At the rev-vdW-DF2 level, the band of the Si-O stretch of OH bonded to Si (mixed with the bend of OH bonded to Si; motion of the slab's own bonds; 8 modes per cell) at the reacting site before the step O-H* + SiMe3Cl → O-SiMe2Cl* + CH4 on alpha-cristobalite SiO2 (101) surface carrying 4.9 × 10¹⁴ single silanols/cm² (computational cell 1.6 nm² in area) (remark: such values missed their lab check in r2SCAN+rVV10) shows an intensity-weighted average harmonic wavenumber of 899 cm^-1.
According to PBEsol at r2SCAN's lattice, C on O's site next to C on O's site in HfO2 [Pca21] (charge +2, at a 4-fold site of O, C1 symmetry, local vibrational mode: the only one, mainly a stretch of C-C) (remark: its lab check passed, but had no case like this) has an ω_harm of 1797 cm^-1.